HfTi2Ni3PdAs4 (space group Pm)
functional: r²SCAN
K0: 148 GPa

Ni12ZnB5 (space group Immm)
functional: r²SCAN
K0: 236 GPa